Formula & Symmetry & Case & Theory & Result \\
\hline
Pd$_{2}$B & Pnnm, no. 58 & - & PBEsol & density of states within about 0.4 eV of the Fermi energy 0.264 states/eV per atom \\
BaPdGa & P6$_{3}$/mmc, no. 194 & - & rev-vdW-DF2 & density of states within about 0.4 eV of the Fermi energy 0.779 states/eV per atom; G$_{Hill}$ 9.33 GPa; VRH Young's modulus 26.30 GPa; C$_{11}$ 72.42 GPa; C$_{12}$ 59.84 GPa; C$_{13}$ 33.55 GPa \\
TiRuAl5 & P4/mmm & neutral Ti vacancy, 28-atom cell & r²SCAN & density of states within about 0.4 eV of the Fermi energy 0.365 states/eV per atom \\
Mo$_{5}$Ge$_{3}$ & C2/c, no. 15 & - & BEEF-vdW & density of states within about 0.4 eV of the Fermi energy 0.733 states/eV per atom \\
Y$_{4}$RuCu$_{2}$Zn & R-3m, no. 166 & - & mBEEF & density of states within about 0.4 eV of the Fermi energy 0.636 states/eV per atom \\
VNi$_{2}$Si$_{3}$ & P-4m2, no. 115 & Bi$_\text{Si}$ center (site 1 of 3), doped with 8.33% bismuth & HSE06 & density of states within about 0.4 eV of the Fermi energy 0.299 states/eV per atom; degree of spin polarisation around E$_{F}$ 26.80 % \\
Hf$_{2}$TaGe$_{2}$ & P4/mbm, no. 127 & Va$_\text{Ge}^{0}$ center, 30-atom supercell & LAK & density of states within about 0.4 eV of the Fermi energy 0.481 states/eV per atom \\
ZrWMo$_{2}$S$_{8}$ & P3m1, no. 156 & Bi$_\text{Mo}$ center (site 2 of 2), 1/8 substitution & r²SCAN & density of states within about 0.4 eV of the Fermi energy 0.199 states/eV per atom \\
Ti4AuGaC2 & P-6m2 & Sn substituting for Ga, 1 in 4 & r2SCAN-L & density of states within about 0.4 eV of the Fermi energy 0.572 states/eV per atom \\
Pt7In & Fm-3m & Sn substituting for In, 1 in 4 & r2SCAN+SOC & density of states within about 0.4 eV of the Fermi energy 0.935 states/eV per atom \\
Sn3P4 & R-3m & neutral P vacancy (site 2 of 2), 28-atom cell & r²SCAN & density of states within about 0.4 eV of the Fermi energy 0.270 states/eV per atom \\
Sc$_{14}$HfTi & Amm2, no. 38 & Va$_\text{Sc}^{0}$ center (site 1 of 7), 32-atom supercell & optB88-vdW & density of states within about 0.4 eV of the Fermi energy 1.686 states/eV per atom \\